With DD-RSH-CAM, we obtain for Al-site Ba (Ba_{Al}) in GaAl7N8 [Cm] (an ordered alloy, on the 2a site with 4 N neighbours at a mean 1.90 Å) a Ba–N nearest-neighbour bond length for charge +3 of 2.37 Å, a Ba off-site displacement, q = +3 of 0.02 Å, a Ba–N nearest-neighbour bond length for charge +2 of 2.36 Å, a Ba off-site displacement, q = +2 of 0.14 Å, a Ba–N nearest-neighbour bond length for charge +1 of 2.34 Å and a Ba off-site displacement, q = +1 of 0.18 Å.
With r²SCAN+rVV10//rev-vdW-DF2, we obtain for the reaction AlH2(acac)* → AlH2* + acac* on Al/Ru-terminated RuAl(110) (acac: acetylacetonate) (remark: the same calculation in rev-vdW-DF2 missed its lab check; only an estimate, as no saddle converged; the slab's lower magnetic state isn't used) a barrier height from the adsorbed reactant to the transition state of 2.64 eV and an Ea,app (from the gas-phase reactant) of -1.60 eV.
With r2SCAN, we obtain for an O atom (bonded to 2 In, 1 Ga and 1 Zn; 2.96 Å from the defect) at an O vacancy (charge 0; the missing O was bonded to 4 In; nearest metals In at 1.6 Å, In at 1.9 Å, In at 2.0 Å, In at 2.7 Å and In at 3.6 Å) in non-crystalline In–Ga–Zn oxide with [In]:[Ga]:[Zn] = 4:1:1 (remark: such values missed their lab check; a learned potential made the glass; the sign means little, as η is near 1) a C_Q(¹⁷O) of -1.88 MHz and a quadrupolar asymmetry of 0.97.
With r2SCAN, we obtain for H interstitial in amorphous In-Ge-O (In:Ge = 5:1) (charge -1, as a hydroxyl whose O is bonded to In at 2.13 Å, In at 2.14 Å, In at 2.32 Å, with the next O 2.6 Å from H) (remark: a learned potential made the glass; this method's wavenumbers just missed their lab check) a harmonic O-H stretching frequency of 2728 cm⁻¹, an interatomic distance of the O–H bond of 1.013 Å and a Bader net charge on hydrogen of 0.48 e.
With r2SCAN, we obtain for an O atom (bonded to 3 W at 2.01 to 2.19 Å; 3.2 Å from the defect's centre; 1.1 Å outside the electrode's outer plane) at La on Hf's site (2.7 Å into the monoclinic HfO2(010) from the electrode's outer plane) in a stack of monoclinic HfO2(010) between W(110) electrodes with 5.6 more O per nm² (remark: one small model of the interface; includes a wider rearrangement of the stack; atoms move off their sites) an oxygen net charge from Bader partitioning of the ground-state density of -1.21 e.
Calculations on Mg-doped 3C-SiC (F-43m) with 6.25% of the C sites substituted (3.0×10²¹ cm⁻³) (periodic array of neutral dopants, at the undoped r2SCAN lattice, site symmetry 3m, no spin-orbit coupling) with r2SCAN (remark: not checked against measurements; another form is close in energy, and other methods may prefer it; other states lie between the host-like edges) yield a calculated shift in bandgap energy from the undoped to the doped crystal (host-like band edges) of 0.199 eV.
With PBEsol, we obtain for the band of the O-H stretch of OH bonded to Si (2 modes per cell) at the reacting site before the step O-H* + SiMe3(NEt2) → O-SiMe2(NEt2)* + CH4 on amorphous SiO2 with 4.1 OH/nm² (1.5 nm² cell) (remark: not checked against measurements; one small patch, and a learned potential made the glass) an IR intensity per cell with the field normal to the surface of 67 km/mol.
Calculations on a Zn atom (bonded to 4 O; 2.72 Å from the defect) at an O vacancy (charge 0; the missing O was bonded to 2 In and 2 Zn; nearest metals In at 1.2 Å, Zn at 2.0 Å, In at 2.5 Å, Zn at 2.7 Å and Zn at 3.6 Å) in indium zinc oxide (amorphous, 1 In per 5 Zn) with HSE06 on r²SCAN geometries (remark: such values missed their lab check; a learned potential made the glass) yield a nuclear quadrupole coupling constant C_Q of ⁶⁷Zn of -24.5 MHz.